PET-OMat-S+D3(BJ) (machine-learned potential) predicts that monoclinic Hf5SSe9 (space group #8) (remark: without LO-TO splitting) has a top optical phonon of 291 cm-1.
PBEsol gives trigonal Hf2VN3 (space group #164) (remark: doubtful; without LO-TO splitting) a top optical phonon of 568 cm-1.
PET-OMAD-S (machine-learned potential) gives tetragonal YScCu (space group #129) (remark: without LO-TO splitting) a top optical phonon of 257 cm-1.
PBEsol predicts that trigonal InZnVF6 (space group #149) (remark: without LO-TO splitting) has a top optical phonon of 486 cm-1.
PBEsol predicts that tetragonal AuInTe2 (space group #121) (remark: without LO-TO splitting) has a top optical phonon of 193 cm-1.
SevenNet-l3i5 (machine-learned potential) predicts that tetragonal Au8Sb (space group #139) (remark: without LO-TO splitting) has a top optical phonon of 105 cm-1.
MACE-MPA-0 (machine-learned potential) gives monoclinic Ag2PbBr4 (space group #12) (remark: without LO-TO splitting) a top optical phonon of 152 cm-1.
PBEsol predicts that tetragonal W3B2 (space group #127) (remark: without LO-TO splitting) has a top optical phonon of 590 cm-1.
EAM (force field) predicts that PtPdNi2 (space group R3m) (remark: without LO-TO splitting) has a top optical phonon of 260 cm-1.
PBEsol predicts that hexagonal TiIr3 (space group #194) (remark: without LO-TO splitting) has a top optical phonon of 236 cm-1.
PBEsol predicts that monoclinic Fe2PdNi6 (space group #12) (remark: without LO-TO splitting) has a top optical phonon of 275 cm-1.
PBEsol gives trigonal V3CoNi2Si3 (space group #156) (remark: without LO-TO splitting) a top optical phonon of 377 cm-1.
SevenNet-l3i5 (machine-learned potential) predicts that trigonal CsAgTeCl6 (space group #149) (remark: without LO-TO splitting) has a top optical phonon of 249 cm-1.
PET-OMat-S (machine-learned potential) predicts that AuSnBi2 (space group Pmmn) (remark: without LO-TO splitting) has a top optical phonon of 123 cm-1.
PBEsol gives hexagonal NaSrBi (space group #189) (remark: without LO-TO splitting) a top optical phonon of 192 cm-1.
PBEsol gives tetragonal CrNi5 (space group #123) (remark: without LO-TO splitting) a top optical phonon of 306 cm-1.
SevenNet-0 (machine-learned potential) predicts that HfNi3Ge2 (space group P63/mmc) (remark: without LO-TO splitting) has a top optical phonon of 222 cm-1.
PBEsol predicts that orthorhombic TiMn2Ga3 (space group #65) (remark: without LO-TO splitting) has a top optical phonon of 323 cm-1.
PET-OMat-S (machine-learned potential) gives tetragonal GdCr2Si2 (space group #139) (remark: without LO-TO splitting) a top optical phonon of 393 cm-1.
PET-OMat-S (machine-learned potential) predicts that tetragonal Hf5Co4Pd (space group #123) (remark: without LO-TO splitting) has a top optical phonon of 173 cm-1.
LDA gives Ti2CrRh (space group P4/mmm) (remark: without LO-TO splitting) a top optical phonon of 344 cm-1.
MACE-MPA-0 (machine-learned potential) gives Ta4Nb5 (space group I4/mmm) (remark: without LO-TO splitting) a top optical phonon of 180 cm-1.
CHGNet 0.3.0 (machine-learned potential) predicts that triclinic CuCo2As2O8 (space group #2) (remark: without LO-TO splitting) has a top optical phonon of 713 cm-1.
SevenNet-0 (machine-learned potential) predicts that monoclinic MnPt2Cu6 (space group #12) (remark: not the ground state; without LO-TO splitting) has a top optical phonon of 210 cm-1.